First-principles data

- hydroxylated m-ZrO2(-111) at a bridging OH coverage of 4.5 nm⁻², surface O atom (bonded to 3 Zr, and to Si of the adsorbate; 0.7 Å below the adsorbate-free surface's top heavy atom) beside reacted Si(nPr)Cl3 (split into C3H7Cl2Si (on O and Zr) and Cl (on Zr)), coverage 0.75 per nm²: PBEsol ΔSCF on r2SCAN+rVV10 geometries (remark: its lab check passed, but had no case like this; other products may be lower) core-level O 1s binding energy (from the vacuum level of the adsorbate-free surface, calibrated to one measured line) 535.69 eV, core-level O 1s binding-energy shift (relative to the substrate's own line) 0.86 eV
- hydroxylated α-Al2O3(0001) (15.3 bridging OH/nm²), O atom (in C8H8O2Ru; bonded to C; one of 2 alike) of the adsorbed product of the step Ru(chd)(CO)3 → Ru(chd)(CO)2* + CO (chd = 1,3-cyclohexadiene), coverage 0.73 per nm²: PBEsol ΔSCF on r2SCAN+rVV10 geometries (remark: its lab check passed, but had no case like this; the product may have lower forms) core-level O 1s binding energy (from the vacuum level of the adsorbate-free surface, calibrated to one measured line) 537.32 eV, core-level O 1s binding-energy shift (relative to the substrate's own line) 2.98 eV
- bare amorphous InGaZnO4 substrate, O atom (in ClMoO2; bonded to Mo) of reacted MoO2Cl2 (split into ClMoO2 (on Ga and O) and Cl (on Zn)), coverage 0.86 per nm²: r2SCAN ΔSCF on r2SCAN+rVV10 geometries (remark: its lab check passed, but had no case like this; one small patch, and a learned potential made the glass; other products may be lower; less sure, as electrons probably drifted into a level that the hole pulls down) core-level O 1s binding energy (from the vacuum level of the adsorbate-free surface, calibrated to one measured line) 537.74 eV, core-level O 1s binding-energy shift (relative to the substrate's own line) 1.71 eV, final-state (screening) part of the O 1s shift (relative to the substrate's own line) -0.07 eV
- α-cristobalite SiO2(101) with 2.4 OSiMe3 and 2.4 OH per nm², O atom (in CO2; bonded to C) of reacted CO2 (turned into C2H3O2 (with CH3 from the slab, on Si)), coverage 0.61 per nm²: HSE06 ΔSCF on r2SCAN+rVV10 geometries (remark: its lab check passed, but had no case like this; one of several forms of this termination; other products may be lower) core-level O 1s binding energy (from the vacuum level of the adsorbate-free surface, calibrated to one measured line) 537.08 eV, core-level O 1s binding-energy shift (relative to the substrate's own line) -0.14 eV